Computed values

| crystal | system | functional | remark | formation energy from the H-passivated site (charge -1) [eV] |
|---|---|---|---|---|
| Si-O• centre near the interface of SiO2 on Si(001), model 4 | in a-SiO2 3.1 Å from interface 2, Fermi energy at the Si valence-band edge, against the isolated H2 molecule | HSE06 | one site in one model; not checked against measurements | 2.28 |